DFT results

Within r²SCAN, LiSc3Ru2 (P4/mmm) is found to have a mean atoms-in-molecules (AIM) basin volume for Li of 4.4 Å^3, a mean atoms-in-molecules (AIM) basin volume for Sc of 16.8 Å^3 and a mean atoms-in-molecules (AIM) basin volume for Ru of 29.0 Å^3.